First-principles data

r2SCAN+rVV10 gives a (001)-oriented surface of SnMgCu2Te4 (I-42m, tetragonal) (remark: may be polar) a surface energy of 0.9 J/m².
HSEsol predicts that SnZn11Mg12Se24 (Pm, monoclinic) has an energy of formation of -1.1 eV per atom.
r²SCAN predicts that Al2Ag3Ba (Cmcm, orthorhombic) has a shear modulus of 27 GPa and a Young's modulus of 71 GPa.
r²SCAN predicts that Zn9Au2Ho (I41/amd, tetragonal) (remark: 4f moments left out) has a net moment of 0.0 μB per atom.
GGA-PBEsol predicts that TiBi16Sr7O48 (P-31m, trigonal) has an energy of formation of -1.4 eV per atom.
HSE gives Cu2O (red copper oxide) (Pn-3m, cubic) a theoretical band gap of 2.0 eV. Experiment gives it a band gap of 2.1 eV (cuprite).
r2SCAN+rVV10 gives alpha-trigermanium tetranitride an energy of formation of -0.2 eV per atom. In the lab, Ge3N4 (phase not stated) shows a formation enthalpy of -65.3 kJ/mol (298 K).
G0W0 with the Wannier-Mott model (from r2SCAN) predicts that HgAg2GeTe2S2 (C2, monoclinic) (remark: with the binding by the Wannier-Mott model) has a theoretical optical gap by G0W0 and the Bethe-Salpeter equation of 0.83 eV and an energy of the lowest direct exciton by G0W0 and the Bethe-Salpeter equation of 0.83 eV.
r2SCAN+rVV10 gives NbCa35N12Te18 (P1, triclinic) a density of 4.09 g/cm³, an energy above competing phases of 54 meV/atom and a cohesive energy of 4.36 eV/atom.
PBEsol against the same mixture relaxed again gives Ga2Ba2O5 (Pbca, orthorhombic) (compare: mixture) an energy in PBEsol above the mixture of its competing phases of 25 meV per atom.
r2SCAN+rVV10, for its lowest face predicts that K2NaGaAs2 (Ibam) has a surface energy of 0.25 J/m² and an ionisation energy of the face of 2.30 eV.
HSE predicts that ZnCu2SiSeS3 (Cm, monoclinic) has a theoretical band gap of 2.3 eV.
r²SCAN predicts that InBiTeO6 (P-31c, trigonal) has an energy of the cheapest swap of two unlike atoms of 1.60 eV.
HSE predicts that WGa15Se40 (P1, triclinic) has a theoretical band gap of 1.3 eV.
HSE06 with spin-orbit coupling where it matters, at 300 K predicts that Y4O4S3 (Amm2, orthorhombic) has a density-of-states mass of the electrons in HSE06 of 0.86 mₑ.
r²SCAN predicts that a (103)-oriented surface of Ni2ZrB2 (I4/mmm, tetragonal) (nonmagnetic calculation) has a surface energy of 2.5 J/m².
r2SCAN+rVV10 gives Ga3PtNd (I-4m2, tetragonal) an energy of formation of -0.8 eV per atom.
r2SCAN+rVV10 predicts that SbXe8I7F56 (I4, tetragonal) has a net moment of 0.0 μB per atom.
r²SCAN predicts that beta-AuTi3 (Pm-3n, cubic) has a density of 8.59 g/cm³, an energy above competing phases of -112 meV/atom, a cohesive energy of 4.76 eV/atom and a states at Fermi level of 0.85 per eV per atom.
GGA-PBEsol predicts that Zr2ScN (P63/mmc, hexagonal) (remark: the magnetic order is undecided) has a largest atomic moment of 0.13 μB, a magnetisation of 0.05 T, a size of the spin polarisation at Fermi level of 38 % and a lead of parallel spins over the best other order of 2 meV per magnetic atom.
r²SCAN predicts that CaZn2F6 (Pbcn) has a volume of 12 Å³ per atom.
r2SCAN+rVV10 predicts that Bi4RbSe7 (C2/m, monoclinic) has a density of 6.27 g/cm³, an energy above competing phases of 24 meV/atom and a cohesive energy of 3.06 eV/atom.
HSE predicts that CrInCdS4 (Imma, orthorhombic) has a theoretical least direct gap of 2.54 eV.
band alignment (HSE06, as a correction to r2SCAN) gives a (20-1)-oriented surface of BiCd4O10B3 (Cm, monoclinic) a barrier for electrons from GaN by HSE06 of 0.45 eV, a barrier for holes from GaN by HSE06 of -0.08 eV and a limiting barrier from GaN by HSE06 at the most stable face of -0.08 eV.
DD-r2SCANH with spin-orbit coupling gives ordered Sn0.75Ge0.25O2 (Immm, orthorhombic) a theoretical band gap of 4.0 eV.
r²SCAN gives Ga8SbAs7 (F-43m) a density of 5.33 g/cm³, an energy above competing phases of 18 meV/atom and a cohesive energy of 3.23 eV/atom.
HSE predicts that Sn3(P2O7)2 (P21/c) has a net moment of 0.0 μB per atom.
HSE predicts that Ba3As4 (Fdd2, orthorhombic) has a theoretical band gap of 1.0 eV.
r²SCAN gives a (201)-oriented surface of CoHfSi (Pnma, orthorhombic) a work function of 4.0 eV.
r2SCAN0 gives RuY11F36 (P1, triclinic) a theoretical band gap of 5.5 eV.
r²SCAN predicts that bixbyite-type Ta2N3 has a density of 11.55 g/cm³, an energy above competing phases of 122 meV/atom, a cohesive energy of 7.22 eV/atom and a states at Fermi level of 0.58 per eV per atom.
r²SCAN predicts that AlGeSe3 (P-31m) has a shear modulus of 15 GPa and a Young's modulus of 37 GPa.